Computed values

We ran r2SCAN ΔSCF on r2SCAN+rVV10 geometries on a C atom (bonded to 3 H and C; one of 2 alike) of intact adsorbed AlMe2(OiPr) on a-Si3N4 with 4.3 NH2/nm² and 4.3 NH/nm² (adsorbate coverage of 0.86 per nm²) (remark: its lab check passed, but had no case like this; one small patch, and a learned potential made the glass; the surface is metastable, as it has a lower form) and found that its C 1s BE (vs. E_vac of the adsorbate-free surface, one-point calibration to experiment) is 288.44 eV.